First-principles data

Task: estimate the r2SCAN+rVV10 result for Ac4N2Se2S (C2/m).
Answer: average Bader volume of Ac 25.4 Å^3, average Bader volume of N 17.7 Å^3, average Bader volume of Se 38.4 Å^3 and average Bader volume of S 27.9 Å^3

Q: What does DFT (r2SCAN) give for Sr3Ni2 (Cmmm)?
A: The average Bader volume of Sr is 31.4 Å^3 and the average Bader volume of Ni is 30.2 Å^3.